DFT results

DFT-r2SCAN gives Ir at the Rh position (IrRh) in monoclinic Sr3Au2Rh2Ge4 (strontium gold rhodium germanide) [C2/m, monoclinic] (1 in 6) a ΔE_sub of 0.2 eV.

DFT-PBEsol gives W at the Mo position (WMo) (14-fold site) in orthorhombic Mo4Cr3 intermetallic [Cmmm, orthorhombic] (1 in 16) a ΔE_sub of 0.0 eV.

r2SCAN+rVV10+SOC predicts that Ag at the Au position (AgAu) (next to 2 Si) in orthorhombic Ba2Au3Si (barium gold silicide) [Pmm2, orthorhombic] (1 in 12) (remark: doubtful: it includes the strain energy of another functional's geometry) has a ΔE_sub of 0.9 eV.

DFT-HSE06 gives Zn at the vanadium position (Zn_V) in B2 VRu [Pm-3m, cubic] (1 in 16) (remark: doubtful: it includes the strain energy of another functional's geometry) a ΔE_sub of -1.5 eV.

DFT-PBEsol predicts that H at the N position (HN) in Ti2InN MAX phase (1 in 8) has a ΔE_sub of 3.9 eV.

r2SCAN+SOC predicts that Au at the Ag position (AuAg) in tetragonal Ca2Ag intermetallic [I4/mmm, tetragonal] (1 in 9) has a ΔE_sub of -1.2 eV.

DFT-PBEsol gives Pd at the Ir position (PdIr) (site 1 of 2) in cubic Ti6Ir7Al16 intermetallic [Fm-3m, cubic] (1 in 7) a ΔE_sub of 0.0 eV.

DFT-HSE06 predicts that Au at the Cu position (AuCu) in delafossite YCuO2 [R-3m, rhombohedral] (1 in 7) has a ΔE_sub of 0.8 eV.